Simulation summary

Compound & Symmetry & System & Method & Result \\
\hline
ZrIrSi2 & Pmn21 & on the lattice of TiIrSi2 & DFT (PBE) & average nearest-neighbor distance 2.499 angstrom; avg. NN distance at the Zr site (15 neighbors) 2.976 angstrom \\
Mo4S5Se3 & P3m1, No. 156 & (0001) plane strained biaxially by +2%, remaining dimensions unchanged & rev-vdW-DF2 & average nearest-neighbor distance 2.459 angstrom; shortest Mo–neighbor distance in the first coordination shell 2.427 angstrom; longest center-to-vertex distance in the Mo coordination polyhedron 2.544 angstrom \\
SnZrBa2O6 & P4/mmm, No. 123 & in the Pb2ZrSnO6 lattice & DFT (PBE) & average nearest-neighbor distance 2.244 angstrom; avg. NN distance at the Ba site (12 neighbors) 2.938 angstrom \\
D022 VPd3 & I4/mmm & on the lattice of TaPd3 & DFT (PBEsol) & average nearest-neighbor distance 2.740 angstrom; avg. NN distance at the V site (12 neighbors) 2.764 angstrom \\